Simulation summary

Crystal; Symmetry; Method; Result
Sr₂BiTaO₆; C2/m; r2SCAN; "hole effective mass m_h* at 6° from the (001) normal 0.48 m_e; effective hole mass at right angles to that direction 0.59 m_e"
FeNiAu₂; P4mm; r2SCAN; "absorptive part of the interband relative permittivity at 3 eV 9.8; absorptive part of the interband relative permittivity at 5 eV 6.2"